r²SCAN gives LaNbNi₂Si₂ (space group #187) a mean energy for a set of vacant lattice sites of 2.56 eV.
PBEsol gives LiPt₂Ti (space group #225) a mean energy for a set of vacant lattice sites of 1.22 eV.
r²SCAN gives HfNi₃ (space group #194) a mean energy for a set of vacant lattice sites of 2.04 eV.
r²SCAN predicts that GePa (space group #194) has a mean energy for a set of vacant lattice sites of 2.67 eV.
PBEsol predicts that Be₅Ca (space group #191) has a mean energy for a set of vacant lattice sites of 1.64 eV.
r²SCAN predicts that LiSc4Zn3 (space group I4/mmm) has a mean energy for a set of vacant lattice sites of 1.09 eV.
r2SCAN+rVV10 gives CuSc₂Si (space group #11) a mean energy for a set of vacant lattice sites of 1.67 eV.
PBEsol predicts that Ca₂Ge₄Zr₃ (space group #92) has a mean energy for a set of vacant lattice sites of 1.96 eV.
r²SCAN gives Co₃Sc₂Si₃Zr (space group #62) a mean energy for a set of vacant lattice sites of 2.51 eV.
r²SCAN predicts that Al₃NiRu₂ (space group #51) has a mean energy for a set of vacant lattice sites of 2.10 eV.
r2SCAN+rVV10 predicts that SbScTi (space group #62) has a mean energy for a set of vacant lattice sites of 2.12 eV.
r²SCAN gives FeMnNb₂Si₂ (space group #26) a mean energy for a set of vacant lattice sites of 2.43 eV.
r²SCAN gives IrV₄ (space group #87) a mean energy for a set of vacant lattice sites of 3.08 eV.
PBEsol predicts that Sn₄Y₅ (space group #62) has a mean energy for a set of vacant lattice sites of 1.65 eV.
r²SCAN predicts that Zr3Ni6Be2 (space group Im-3m) has a mean energy for a set of vacant lattice sites of 1.92 eV.
r²SCAN predicts that Mo₂RuTi₂ (space group #166) has a mean energy for a set of vacant lattice sites of 3.21 eV.
r²SCAN gives Y3NiAl3Si2 (space group P-62m) a mean energy for a set of vacant lattice sites of 1.54 eV.
r²SCAN predicts that Ni₃Pd (space group #139) has a mean energy for a set of vacant lattice sites of 1.24 eV.
PBEsol gives TiTa3Si2 (space group Cmmm) a mean energy for a set of vacant lattice sites of 2.83 eV.
r²SCAN gives Ge₃Y₅ (space group #193) a mean energy for a set of vacant lattice sites of 1.71 eV.
r²SCAN predicts that BeCo₃Hf₂ (space group #166) has a mean energy for a set of vacant lattice sites of 1.81 eV.
r²SCAN predicts that Ru5ZnAl7 (space group Cmmm) has a mean energy for a set of vacant lattice sites of 0.71 eV.
LDA gives Ca₂CuSi₃SrZn₂ (space group #63) a mean energy for a set of vacant lattice sites of 2.05 eV.
r²SCAN predicts that CuIn₈Mg₂ (space group #123) has a mean energy for a set of vacant lattice sites of 0.19 eV.